formula; symmetry; method; remark; mixing energy relative to TeOSe and TeOS in the P21/m structure [meV/atom]
monoclinic Te4O4SeS3; Cm; rev-vdW-DF2; doubtful: it relaxed to a cell whose proportions differ from the given one's by over 8%; 1.455